At the RPBE level, GaAs (F-43m, #216) (in tension along [210], other stresses relaxed) shows a true tensile stress (at 30% tensile strain) of 11.5 GPa and a true tensile stress (at 32.5% tensile strain) of 11.2 GPa.
At the HSE06 on r²SCAN geometries level, an In atom (bonded to 5 O; 3.20 Å from the defect) at an O vacancy holding one H (charge -1; as H on metal; the missing O was bonded to 1 In, 1 Ga and 1 Zn; nearest metals In at 1.6 Å, Ga at 1.7 Å, Zn at 2.5 Å, Zn at 2.7 Å and Ga at 3.7 Å) in a-InGaZnO4 (remark: such values missed their lab check, which had only other elements; a learned potential made the glass; metals trap two of the electrons, and in HSE06 such forms are almost never as stable as charge +1) shows a quadrupole coupling C_Q of ¹¹⁵In of -236 MHz.
At the HISS + transition-state theory with a kT/h prefactor level, a Si dangling bond (backed by two Si and one Ge, a centre of the Pb family) near the interface of SiO2 on fully strained Si0.75Ge0.25(001) (a_∥ = a_Si) (0.9 Å into the Si0.75Ge0.25 from interface 1, total charge 0, reaction: Si-H → bare Si + H in a nearby bond) (remark: one path at one site in one model; more than one step, with one saddle converged; the same calculation in HSE06 missed its lab check) shows a log10 of the zero-point-corrected forward rate per second (at 125 °C) of -22.4 and a log10 of the zero-point-corrected forward rate per second (at 400 °C) of -7.7.
According to transition-state theory on r²SCAN+rVV10, bis(ethylcyclopentadienyl)ruthenium adsorbed on a full inhibitor layer of butylphosphonic acid (bound by BuPO3H2 + OH* → PC4H10O3* + H2O; 4.5 per nm²), less one molecule per cell, on hydroxylated m-ZrO2(-111) with 4.5 bridging OH/nm² (1.33 nm² cell) (remark: not checked against measurements; the reference layer relaxed to a lower form; with estimated vibrations) has a Arrhenius activation energy of molecular desorption (250 °C) of 0.85 eV, a log10 of the prefactor of molecular desorption in s⁻¹ (250 °C) of 18.2, a log10 of the rate constant of molecular desorption in s⁻¹ (150 °C) of 8.0, a log10 of the rate constant of molecular desorption in s⁻¹ (250 °C) of 10.0 and a log10 of the rate constant of molecular desorption in s⁻¹ (350 °C) of 11.3.
At the r²SCAN on r²SCAN+rVV10 geometries level, a C atom (in C4H12NSi; bonded to 3 H and Si; one of 2 alike) of the adsorbed product of the step O-H* + SiMe2(NMe2)2 → O-SiMe2(NMe2)* + HNMe2 on α-cristobalite SiO2(101) with 4.9 single silanols per nm² (coverage 0.61 per nm²) (remark: the product may have lower forms) shows a Bader charge of C (ground state) of -0.79 e, a Bader charge of C (with the core hole, counting its charge) of -1.42 e and an adsorbate's gain of Bader electrons with the core hole (which overstates the charge transfer) of 0.08.
According to r2SCAN, Ti substituting for Si at the Σ11 (113)[1-10] symmetric tilt grain boundary in fluorite CoSi2 (1.07 solute atoms per nm²) has a shortest Ti-Co distance of 2.35 Å, a shortest Ti-Si distance of 2.61 Å and an expansion normal to the boundary, relative to the clean one of 0.03 Å.
At the harmonic transition-state theory on r²SCAN+rVV10//rev-vdW-DF2 level, HCl* → Cl* + H* on Cl-precovered Rh(111) (4.0 Cl atoms/nm²) (1.01 nm² cell) (remark: the same calculation in rev-vdW-DF2 missed its lab check on clean surfaces' barriers; an adsorbed state may be short-lived; the saddle is mainly another motion than the bond's breaking; the slab's lower magnetic state isn't used) shows a log10 of the forward rate constant in s⁻¹ (200 °C) of 12.9, a log10 of the forward rate constant in s⁻¹ (300 °C) of 12.9 and a log10 of the forward rate constant in s⁻¹ (400 °C) of 12.9.
According to LC-ωPBE-D3(BJ)/SMD//B3LYP-D4, Si–N bond cleavage by HF together with H3O⁺ in the silicon nitride cluster model Si(NH2)3-NHSi(NH2)3 in aqueous solution (3 further explicit waters, etchant at 1 mol/L, its parts already together, an alternative to the lowest path found, associative path) (remark: this method missed its lab check; ωB97M-V's Si-N barriers are far below those from measured etch rates) has a Gibbs energy barrier at 25 °C (largest rise from the reactants or any minimum reached first) of 60.1 kJ/mol.
According to ωB97M-V//ωB97X-D3(BJ), gaseous Al(SiH3)2 (name: bis(silyl)aluminium) has a Al 3p share of the extra electron's orbital in the relaxed anion of 38 %, a Al 3s share of the extra electron's orbital in the relaxed anion of 32 %, a Si 3p share of the extra electron's orbital in the relaxed anion of 12 %, a H 1s share of the extra electron's orbital in the relaxed anion of 9 %, a share of the extra electron's orbital in the relaxed anion that lies outside the free atoms' occupied shells of 6 % and a root-mean-square radius of the extra electron's orbital in the relaxed anion of 2.2 Å.
According to rev-vdW-DF2, the elementary step AlH(CH3)2F* → AlH(CH3)2* + F* at the Al/Ir-terminated (110) surface of IrAl (remark: this method puts whole depositions too far uphill; a bond is so stretched that an adsorbate may be little more than its pieces) has a reaction energy (each species adsorbed separately) of 0.99 eV.
According to r²SCAN on r²SCAN+rVV10 geometries, a C atom (bonded to H, 2 C and Co; one of 5 alike) of intact adsorbed CoCp(CO)2 on clean RuAl(110) surface (coverage 1.00 per nm²) has a Bader charge of C (ground state) of -0.14 e, a Bader charge of C (with the core hole, counting its charge) of -1.26 e, an adsorbate's gain of Bader electrons with the core hole (which overstates the charge transfer) of 0.74 and a range of the initial-state C 1s shifts over the like atoms (highest less lowest) of 0.23 eV.
According to ωB97X-D3(BJ), gaseous MgBr2⁺ (doublet, cation of: magnesium dibromide) has a harmonic wavenumber (mode 1 of 3 in ascending order) of 126 cm-1, a harmonic wavenumber (mode 2 of 3 in ascending order) of 315 cm-1 and a harmonic wavenumber (mode 3 of 3 in ascending order) of 408 cm-1.
At the r²SCAN-D4//ωB97X-D3(BJ) level, the gas-phase dissociative ionization e⁻ + ZnMe(iBu) → ZnMe + iBu⁺ (rearranged) + 2 e⁻ (remark: not checked against measurements) shows a thermochemical threshold energy at 0 K of 9.24 eV.
At the r²SCAN-D4//ωB97X-D3(BJ) level, dissociative electron ionisation of an isolated SnOI molecule into SnI⁺, atomic oxygen and 2 outgoing electrons (remark: not checked against measurements) shows a thermochemical threshold energy at 0 K of 10.62 eV.
According to binary-encounter-Bethe (BEB) theory on Hartree-Fock orbitals with an ωB97M-V threshold, gaseous benzotriazole (remark: not checked against measurements) has an electron energy at the peak of the ionization cross section of 80 eV.
At the transition-state theory on r²SCAN+rVV10 level, tetrakis(dimethylamido)hafnium adsorbed on a full inhibitor layer of bis(dimethylamino)dimethylsilane (bound by SiMe2(NMe2)2 → SiC4H12N* + C2H6N*; 1.3 per nm²), less one molecule per cell, on clean (001) surface of C54-TiSi2 (1.57 nm² cell) (remark: not checked against measurements; the slab has a lower form; with estimated vibrations) shows a Arrhenius activation energy of molecular desorption (250 °C) of 3.14 eV, a log10 of the prefactor of molecular desorption in s⁻¹ (250 °C) of 24.1, a log10 of the rate constant of molecular desorption in s⁻¹ (150 °C) of -13.3, a log10 of the rate constant of molecular desorption in s⁻¹ (250 °C) of -6.1 and a log10 of the rate constant of molecular desorption in s⁻¹ (350 °C) of -1.3.
According to harmonic transition-state theory on RPBE//rev-vdW-DF2, the surface reaction MoO(NH3)Cl4(ads) → MoOCl4(ads) + NH3(ads) on Mo/N-terminated β-Mo2N(001) (remark: the program warned about an electronic state; only an estimate, as no saddle converged; further bonds break past the saddle) has a log10 of the backward rate constant in s⁻¹ (300 °C, per site at unit coverages) of -0.7.
At the r²SCAN+rVV10 level, a free-standing (101) slab of polar orthorhombic (Pca21) HfO2 with 8 cation layers (polar axis c, with 1 × (OH⁻ added on the positive face and H⁺ added on the negative face) per 36 Å² cell) (remark: not checked against measurements) shows a mean bond length of O bound to 2 cations (at the polarization's positive face) of 2.02 Å, a mean Bader charge of O bound to 2 cations (at the polarization's positive face) of -1.28 e, a mean bond length of O bound to 3 cations (at the polarization's positive face) of 2.16 Å, a mean Bader charge of O bound to 3 cations (at the polarization's positive face) of -1.32 e, a mean bond length of OH bound to 2 cations (at the polarization's positive face) of 2.20 Å and a mean Bader charge of OH bound to 2 cations (at the polarization's positive face) of -0.69 e.
At the PBEsol ΔSCF on r²SCAN geometries level, the (H_i + C_Si) complex in 4H-SiC (P6_3mc, #186) (4H polytype, charge +1, on the Si site with 4 C at 1.88 to 1.89 Å, atom: C with 1 H at 1.09 Å and 3 Si at 1.85 to 1.86 Å, 1.1 Å from the defect) (remark: such values missed their lab check; it made C-H's shift too negative) shows a core-level C 1s binding-energy shift (relative to the same site in the perfect crystal) of 0.08 eV and a core-level C 1s binding-energy shift (relative to the mean over C's sites in the perfect crystal) of 0.06 eV.
According to r2SCAN, chlorine substituting for aluminum at the (211) twin boundary in θ-CuAl2 (one solute atom per 0.74 nm²) (remark: not checked against measurements) has a Rice-Wang change in the work of separation per solute atom (negative if embrittling) (solute at its most stable site on either fracture surface) of -2.58 eV, a change in the work of separation per area (solute at its most stable site on either fracture surface) of -0.56 J/m² and a free-surface segregation energy from a substitutional site in bulk CuAl2 (negative if bound) (solute at its most stable site on either fracture surface) of -3.27 eV.
According to PBE0-D3(BJ)//ωB97X-D3(BJ), the AsBr + H channel of gas-phase AsHBr dissociation (remark: not checked against measurements) has a bond dissociation energy at 0 K of 2.68 eV.
At the r2SCAN level, an O atom (bonded to 1 In, 1 Ga and 2 Zn; 3.86 Å from the defect) at interstitial H (charge -1; as a hydroxyl; nearest metals In at 2.5 Å, Zn at 2.7 Å, Zn at 2.7 Å, Zn at 2.7 Å and Zn at 2.7 Å) in amorphous In-Ga-Zn oxide (In:Ga:Zn = 1:1:4) (remark: such values missed their lab check; a learned potential made the glass; metals trap two of the electrons, and in HSE06 such forms are almost never as stable as charge +1; includes a lasting rearrangement of the glass) shows a quadrupole coupling C_Q of ¹⁷O of -3.55 MHz and a field-gradient asymmetry η of 0.54.
At the LAK on r²SCAN geometries level, an O atom (bonded to 4 In; 3.05 Å from the defect) at an O vacancy (charge +2; the missing O was bonded to 3 In; nearest metals In at 2.3 Å, In at 2.5 Å, In at 3.0 Å, In at 3.2 Å and In at 3.5 Å) in a-In–Ga–Zn–O with cation ratio In:Ga:Zn = 10:1:1 (remark: such values missed their lab check; a learned potential made the glass) shows a quadrupole coupling C_Q of ¹⁷O of -1.14 MHz.
At the RPBE//r²SCAN+rVV10 level, the ligand transfer F* + SnCl4 → Cl* + SnFCl3, which hands Cl to a top Al atom (originally bonded to 5 F) on α-AlF3(01-12) (CN = 5 site) (1.92 nm² cell) (remark: not checked against measurements; the ligand ends on another atom) shows a reaction energy (from the separated reactants to the separated products) of 0.71 eV.
At the B2GP-PLYP-D3(BJ)//ωB97X-D3(BJ) level, the gas-phase reaction e + InCl2(OH2) → H2O⁺ + InCl2 + 2e (remark: not checked against measurements) shows a thermochemical threshold energy at 0 K of 13.06 eV.
At the r²SCAN on r²SCAN+rVV10 geometries level, a Si atom (bonded to 3 H and N) of intact adsorbed SiH3(NiPr2) on Si(100)-p(2×2) (clean, buckled dimers) (coverage 0.85 per nm²) (remark: at best metastable, as a reacted form is lower) shows a Bader charge of Si (ground state) of 2.70 e, a Bader charge of Si (with the core hole, counting its charge) of 1.90 e and an adsorbate's gain of Bader electrons with the core hole (which overstates the charge transfer) of 0.31.
According to r²SCAN+rVV10, the reaction Si-H + H2 → Si-H + H2 of one molecule with one Si-H bond in amorphous hydrogenated silicon nitride (SiN:H) with 20 atomic percent hydrogen (simulation cell Si44N62H26) (at one 1.48 Å bond picked for a low transition state, with the attacked Si bonded to 1 H and 3 N, and the leaving H to 1 Si) (remark: barely checked against measurements; the glass is a bond-switching model; other bonds change too; probably about 0.2 eV too low, to judge by coupled cluster on molecules) has a transition-state energy (relative to the free gas and the empty glass) of 1.70 eV and an activation barrier (from the molecule's lowest state beside the bond) of 1.86 eV.
According to r2SCAN, charge-compensated La/Ce co-doped polar orthorhombic HfO2 (Pca2_1) with La on 6.25% and Ce on 3.12% of cation sites and vacancies on 1.56% of O sites (stress-free, one quasi-random Hf29La2CeO63 cell, uniform polarization reversal through the tetragonal structure) (remark: not checked against measurements; the tetragonal structure is distorted) has a switching barrier of 64.2 meV per formula unit, an energy of the reversed state relative to the start, with the dopants left in place of 34.2 meV per formula unit and a spontaneous polarization (half the charge switched along c) of 44.5 μC/cm².
According to r²SCAN+rVV10//rev-vdW-DF2, C2H5_ad → C2H4_ad + H_ad on the (010) facet of ScSi terminated by both Sc and Si (axis lengths c < a < b) (remark: not checked against measurements) has a reaction energy (each species adsorbed separately) of 0.45 eV.
At the PBE0-D3(BJ)/SMD//B3LYP-D4 level, the aqueous cleavage of the Si-O bond of Si(CH3)3-OSi(OH)3 (a cluster model of a silylated oxide or low-k film) by HF with H3PO4 (3 further explicit waters, etchant at 1 mol/L, its parts already together, direct path with no adduct) (remark: this method missed its lab check; the change with temperature is unreliable) shows a log10 of the Eyring rate per bond in s⁻¹ (80 °C, 1 mol/L of preassociated etchant) of -2.8 and a log10 of the Eyring rate per bond in s⁻¹ (160 °C, 1 mol/L of preassociated etchant) of -1.8.
According to r²SCAN+rVV10, scandium and phosphorus co-doped Hf0.5Zr0.5O2, monoclinic P21/c polymorph, 3.12% and 3.12% of cation sites respectively (stress-free, one quasi-random Hf15Zr15ScPO64 cell) has a monoclinic angle of 98.8 degrees and a volume per cation site of 34.77 Å³.
According to r²SCAN-D4//ωB97X-D3(BJ), the gas-phase dissociative electron attachment e⁻ + AlBr3(PMe3) → AlBr2(PMe3) + Br⁻ (remark: not checked against measurements) has a thermochemical threshold energy at 0 K of 1.12 eV.